First-principles data

crystal & space group & system & functional & remark & ΔH relative to P41212 [meV/atom] \\
\hline
silicon(IV) oxide & I4₁/amd & at p = 4 GPa & GGA-PBEsol & doubtful & 18.65 \\
CO2 & P3221 & at 4 GPa & GGA-PBEsol & - & 72.01 \\